Computed values

| Compound | Space group | Case | Theory | Remark | Result |
|---|---|---|---|---|---|
| H2_ads + F_ads -> HF_ads + H_ads on RuAl(110) (mixed Al/Ru-terminated) | - | - | harmonic transition-state theory on RPBE//rev-vdW-DF2 | DFT didn't follow the whole path; the saddle is mainly another motion than the bond's breaking | log10 of the forward reaction rate per site in s⁻¹ at unit coverages and 200 °C 4.2; log10 of the forward reaction rate per site in s⁻¹ at unit coverages and 300 °C 5.7; log10 of the forward reaction rate per site in s⁻¹ at unit coverages and 400 °C 6.8; log₁₀(k_−1/s⁻¹), reverse step, per site with θ = 1 for each reacting adsorbate, T = 300 °C 9.7 |
| single Ti adatom at a close-packed step of fcc Co(100) | - | - | transition-state theory on RPBE | the same calculation in r2SCAN+rVV10 missed its lab check on barriers; the prefactor is assumed, and may be tenfold off | per-path rate constant for interlayer exchange down the step at 25 °C 5400 s⁻¹; per-path rate constant for interlayer exchange down the step at 100 °C 290000 s⁻¹; per-path rate constant for interlayer exchange down the step at 250 °C 2.8e+07 s⁻¹; per-path rate constant for interlayer exchange down the step at 400 °C 3.4e+08 s⁻¹ |
| initially bare Mo(110), then modified (added Br: 7.2 per nm²) | - | recoil ejection of MoBr2 from the surface, kick along the outward normal to the group MoBr2 as a whole with ligands that it shared with its neighbours, which has 10 Mo-Mo and 4 Br-Mo bonds to the surface and whose Mo lies 2.08 Å below the highest atom, 0.84 nm² cell at 0 K | PBEsol on r2SCAN geometries | the same calculation in r2SCAN missed its lab check on differences between elements' cohesive energies | rigid separation energy of neutral MoBr2 from the surface (no atoms relaxed) 11.02 eV |
| a-In-Zn-O (cation ratio In:Zn = 1:5) | - | O atom (neighbours Zn at 1.89 Å (which has 3 O), Zn at 1.98 Å (4 O), Zn at 2.13 Å (4 O), Zn at 2.15 Å (4 O); 1.61 Å from the defect) at an O vacancy (charge +2; the missing O was bonded to 4 Zn; nearest metals Zn at 1.9 Å, Zn at 1.9 Å, Zn at 2.1 Å, Zn at 2.3 Å and Zn at 3.4 Å) | LAK with a full core hole on r2SCAN geometries | such values missed their lab check; a learned potential made the glass; includes a lasting rearrangement of the glass | oxygen K-edge absorption threshold shift ΔE relative to the same atom in the absence of the defect 0.15 eV; O K-edge XAS centroid shift vs. the same atom in the defect-free structure -0.26 eV |
| protolytic ligand substitution of MoI4(g) with HN(CH3)2(g) that produces Mo(N(CH3)2)I3(g) and releases HI(g) | - | - | ωB97M-V//ωB97X-D3(BJ) | - | Eckart tunneling coefficient of the highest-lying transition state at 100 °C 1.6; Eckart tunneling coefficient of the highest-lying transition state at 200 °C 1.3; Eckart tunneling coefficient of the highest-lying transition state at 300 °C 1.2; Eckart tunneling coefficient of the highest-lying transition state at 400 °C 1.2 |
| amorphous indium gallium zinc oxide with an atomic ratio of In:Ga:Zn = 2:1:3 | - | O atom (neighbours Ga at 1.82 Å (which has 4 O), Zn at 1.95 Å (5 O), Zn at 2.06 Å (4 O), In at 2.14 Å (6 O)), non-defective cell, melt-quench realization 5, spectrum broadened by 1 eV, photon energies calibrated using the experimental ZnO peak | LAK with a full core hole on r2SCAN geometries | such values missed their lab check; a learned potential made the glass | O K-edge absorption onset at a cross section of 0.25 Mb 532.74 eV; centroid energy of the O K-edge absorption spectrum between 528 and 548 eV 539.03 eV; 1st peak energy in O K-XANES (of 3 peaks) 534.8 eV; photon energy of O K-edge absorption peak 2 of 3 538.3 eV; position of the 3rd of 3 oxygen K-edge X-ray absorption peaks 542.2 eV |
| Si–Si bond-breaking reaction of F⁻ with SiF3-Si(SiH3)2GeH3, a cluster model for SiGe, in water | - | 3 added explicit waters, c(etchant) = 1 mol/L, along the associative path | LC-ωPBE-D3(BJ)/SMD//B3LYP-D4 | this method missed its lab check; the change with temperature is unreliable; the vibrations don't confirm a saddle | decadic logarithm of the Eyring–Polanyi rate per bond in s⁻¹ at 80 °C with etchant at 1 mol dm⁻³ 3.3 |
| gallium vacancy near the interface of Al2O3 with the (110) surface of In0.5Ga0.5As | - | 1.0 Å into the In0.5Ga0.5As from interface 1, the upper (110) face of In0.5Ga0.5As against Al2O3, site bonded to 3 As + 1 O | HSE06 | one site in one model; one charge is only metastable; includes a wider rearrangement of the stack; the carrier is trapped on other atoms nearby; this method missed its lab check | (-2/-3) charge transition level above the VBM of In0.5Ga0.5As 0.75 eV; distance below the In0.5Ga0.5As CBM of the Fermi level at which charge states -2 and -3 have equal formation energy -0.23 eV; thermodynamic charge-state transition energy (-2/-3) measured from the valence band top of amorphous Al2O3 4.85 eV; CTL (-2/-3) depth below the a-Al2O3 CBM 0.59 eV |
| reaction IrCp(CO)2* → IrCp(CO)* + CO* on Ir(100) | - | - | rev-vdW-DF2 | this method missed its lab check; an adsorbate's ring lies on the surface, and has nearly left its metal; it probably has a faster way to split; no saddle, as the path falls straight to the products | energy barrier of the proposed pathway from the adsorbed reactant 0.11 eV |
| electron-impact ion-pair formation from gas-phase GeF4(OH2) producing GeF4⁻ and H2O⁺ | - | - | CCSD(T)//ωB97X-D3(BJ) | not checked against measurements | thermodynamic energy threshold E_thr at 0 K 11.56 eV |
| atomic Cl on mixed-terminated (Al/Co) CoAl(110) precovered with 5.5 C2H5 species per nm² | - | simulation cell of 0.91 nm² in the surface plane | rev-vdW-DF2 | the layer rearranges into a higher form than its reference, and a lower one may exist; the search may have missed a lower arrangement of the layer | adsorbate net charge from Bader charge analysis -0.67 e; Δφ on adsorption 0.39 eV; highest-frequency harmonic mode of the adsorbate 226 cm^-1 |
| CH3CH2CHC adsorbed on Mo/Si-terminated tetragonal MoSi2(110) | - | - | rev-vdW-DF2 | - | adsorbate net charge from Bader charge analysis -1.63 e; work-function difference between the surface with and without the adsorbate, one adsorbate per 1.25 nm² -0.16 eV; highest-frequency harmonic mode of the adsorbate 3007 cm^-1 |
| cubic zinc-blende GaN with 4.17% of the cations substituted by Sr and 4.17% by Zr | - | 0 GPa, Ga44Sr2Zr2N48 quasirandom supercell, single configuration | LDA | not checked against measurements | total energy relative to the wurtzite structure 33.7 meV per formula unit |
| InAs | F-43m | shear plane (111), shear direction [-1-12], remaining stresses zero | HSE06 on r2SCAN geometries | the same calculation in r2SCAN missed its lab check | ideal shear strength (estimated at the r2SCAN peak strain) 7.17 GPa |
| NH2-, OH- and NH-terminated amorphous Si2N2O (1.7, 3.4 and 3.4 per nm², respectively) | - | O atom (bonded to H and C; donating an H bond to O) of intact adsorbed hexafluoroacetylacetone (enol), areal coverage of 0.85 per square nanometer | r2SCAN on r2SCAN+rVV10 geometries | one small patch, and a learned potential made the glass; the surface is metastable, as it has a lower form; at best metastable, as a reacted form is lower | initial-state Bader charge of O (no core hole) -1.20 e; atoms-in-molecules (AIM) charge on O with the core vacancy present and its charge counted -0.92 e; increase in the adsorbate's Bader electron population with the core hole (an overestimate of the charge transfer) 0.22 |
| ZrN(100) slab, initially bare, with Br surface coverage of 4.8 atoms per square nanometre | - | reaction HBr(g) → Br(surface) + 1/2 H2(g), lateral cell area of 0.84 nm² | RPBE//r2SCAN+rVV10 | not checked against measurements | coverage-averaged reaction energy, 0 → this coverage -1.79 eV |
| amorphous indium gallium zinc oxide with an atomic ratio of In:Ga:Zn = 5:1:6 | - | O atom (bonded to 2 In and 2 Zn; 2.84 Å from the defect) at interstitial H (charge +1; as a hydroxyl; nearest metals Zn at 2.4 Å, In at 2.5 Å, In at 2.6 Å, In at 2.7 Å and In at 3.0 Å) | HSE06 on r2SCAN geometries | such values missed their lab check; a learned potential made the glass; the structure isn't a minimum in HSE06 | ¹⁷O quadrupolar coupling constant C_Q 1.68 MHz |
| substitutional Cl at the O site in a-InGaZnO with In:Ga:Zn = 4:2:3 | - | O site, original bond lengths Ga–O 1.82 Å, Zn–O 1.97 and 2.02 Å, In–O 2.26 Å | r²SCAN | a learned potential made the glass; not checked against measurements; one site in one model; includes a lasting rearrangement of the glass | Fermi level, counted upwards from the conduction band minimum, at which the ion takes two electrons and parts into a neutral O vacancy and a distant ion (charge +1) 0.43 eV |
| Sn(NMe2)4 adsorbed on hydroxylated monoclinic HfO2(001), with 7.6 bridging OH per nm² | - | coverage 0.95 per nm², intact | r2SCAN+rVV10 | not checked against measurements; at best metastable, as a reacted form is lower in r2SCAN+rVV10 | adsorption energy (negative if bound) -2.14 eV |
| Re_i in amorphous TiSi | - | geometry-optimized from the largest cavities, site average | RPBE on r2SCAN geometries | not checked against measurements; a learned potential made the glass | solution energy referenced to bulk Re 0.06 eV |
| a-In-Ga-O (cation ratio In:Ga = 2:1) | - | In atom (with a share of the trapped electrons; neighbours O at 2.07, 2.19, 2.25 and 2.28 Å; nearest metal Ga at 2.68 Å; 1.69 Å from the defect) at an O vacancy (charge 0; the missing O was bonded to 2 In and 2 Ga; nearest metals In at 1.7 Å, Ga at 1.7 Å, In at 2.1 Å, Ga at 2.9 Å and Ga at 3.6 Å) | HSE06 ΔSCF on r2SCAN geometries | not checked against measurements; a learned potential made the glass; includes a lasting rearrangement of the glass | In 3d core-level binding energy shift relative to the In average in the defect-free film -0.19 eV |
| slab model of the monoclinic HfO2 (001) surface (P21/c, free-standing, 6 cation layers) | - | bare 2×1 supercell of 53 Å² with 2 Sm substituting for Hf and 1 O vacancy, dopants in cation layer 2 from the surface | one-shot HSE06 on r2SCAN+rVV10 orbitals and geometries | not checked against measurements; includes a move of the O vacancy to the surface; the k-mesh can miss a band edge; 4f levels left out | ionisation potential of the dopant-side surface 7.06 eV; VBM depth below the far-side vacuum level 8.18 eV; dopant-side electron affinity 2.52 eV; EA (far face) 3.64 eV; calculated energy band gap (counting any surface states) 4.54 eV |
| La2Hf2O7 with an amorphous structure | - | reaction Hf-O + NH3 → Hf-NH2 + H-O of one molecule with one Hf-O bond, at one 2.03 Å bond picked for a low transition state, with the attacked Hf bonded to 6 O, and the leaving O to 1 Hf and 3 La at angles of 87°, 95° and 96° to the bond, before the molecule comes | r2SCAN+rVV10 | a learned potential made the glass | partial charge of the attacked hafnium from Bader analysis 2.57 e; Bader charge on the leaving O atom -1.36 e |
| the gas-phase addition OsO4 + SiH2Cl2 → OsO3(SiH2ClO)Cl | - | - | r2SCAN-D4//ωB97X-D3(BJ) | not checked against measurements | ΔrH(298 K) 49.2 kJ/mol |
| BN | F-43m | B_i, μ_tot(q = +1) = 0 μB, μ_tot(q = 0) = 1 μB, q = 0 in a metastable atomic configuration | DD-r2SCAN | such values missed their lab check | spectral width of the emission at T = 0 K (e⁻ capture, initial q = +1) 0.46 eV; PL band width W(0 K) for hole capture by the 0 state 0.74 eV |
| cleavage of the SiHF-Si back bond (the Si-Si bond) by aqueous OH⁻ and N(CH3)4⁺ on an edge of a ten-atom Si cluster capped with H, representing a Si(100) face | - | associative route in 1 M pre-associated etchant with 3 extra explicit solvent waters | LC-ωPBE-D3(BJ)/SMD//B3LYP-D4 | this method missed its lab check | ΔG(separated reactants → reactant complex) at 25 °C 19.5 kJ/mol; free energy of intermediate 1 (adduct) at 25 °C with respect to the separated reactants -27.8 kJ/mol; ΔG of the second intermediate vs. separated reactants (bond broken, new group bound to the center, 25 °C) -12.8 kJ/mol; TS3 free energy referenced to the free reactants (H transfer, 25 °C) -10.6 kJ/mol; ΔG of the product complex vs. separated reactants (25 °C) -97.5 kJ/mol |
| otherwise H-covered 3C-SiC(001)-2×1 | - | reaction SiHCl3(g) → SiCl3* + H* (dissociative adsorption) at the two atoms of one dimer (bare Si and bare Si), 1.52 nm² cell | transition-state theory on HSE06-D3(BJ)//r2SCAN+rVV10 | r2SCAN+rVV10 missed its lab check on barriers | log10(rate/s⁻¹) per free site from the gas at 1 Torr, 1100 °C 2.6; log10(rate/s⁻¹) per free site from the gas at 1 Torr, 1350 °C 2.5; log10(rate/s⁻¹) per free site from the gas at 1 Torr, 1600 °C 2.5; base-10 logarithm of the rate constant (s⁻¹) at 1100 °C, with the adsorbed state as the initial state 11.0; base-10 logarithm of the rate constant (s⁻¹) at 1350 °C, with the adsorbed state as the initial state 11.2; base-10 logarithm of the rate constant (s⁻¹) at 1600 °C, with the adsorbed state as the initial state 11.4 |
| one Hf atom on free-standing monolayer 1H-WSe2 with O in place of one Se of the upper face | - | - | RPBE on r2SCAN+rVV10 geometries | the same calculation in r2SCAN+rVV10 missed its lab check; a lower state that displaces an atom of the sheet isn't counted | binding energy at the most stable site, relative to the free atom (positive = bound) 2.67 eV; most favourable site energy, adatom on the perfect sheet taken as zero -1.69 eV |
| a-In-Ga-O (cation ratio In:Ga = 1:1) | - | O atom (bonded to 2 In and 2 Ga at 1.99 to 2.23 Å), defect-free quenched configuration #7 | LAK on r2SCAN geometries | such values missed their lab check; a learned potential made the glass | ¹⁷O quadrupolar coupling constant C_Q 1.77 MHz |
| Ga DB backed by three N atoms near the Al0.25Ga0.75N(0001)/Al2O3 interface | - | 0.9 Å into the Al0.25Ga0.75N from interface 1, the Ga face, (0001), of Al0.25Ga0.75N against Al2O3, total charge 0, reaction: Ga-H + NH3 → Ga-NH2 + H2 | RPBE | one path at one site in one model; an end point may not be fully relaxed; not checked against measurements | initial-state energy EIS referenced to the isolated neutral passivated dangling bond and NH3(g) 2.01 eV; transition state (TS) energy with the non-interacting neutral passivated defect and NH3 gas molecule as the reference 2.91 eV; EFS relative to isolated neutral passivated site + NH3(g) 2.16 eV |
| gaseous Mo(O)H | - | name: hydridooxomolybdenum | binary-encounter-Bethe (BEB) theory on G0W0 levels//ωB97X-D3(BJ) | not checked against measurements | electron-impact total ionization cross section (TICS) at 10 eV 0.244 Å²; electron-impact total ionization cross section (TICS) at 12 eV 0.758 Å²; electron-impact total ionization cross section (TICS) at 15 eV 1.87 Å²; electron-impact total ionization cross section (TICS) at 20 eV 3.63 Å²; electron-impact total ionization cross section (TICS) at 30 eV 5.71 Å²; electron-impact total ionization cross section (TICS) at 50 eV 7.24 Å² |
| the reaction Rh(PF3)2* → Rh(PF3)* + PF3* on Rh(100) | - | - | optB88-vdW//rev-vdW-DF2 | this method puts whole depositions too far uphill; a ligand is bound by another atom than usual | reaction energy with each species adsorbed separately -0.14 eV |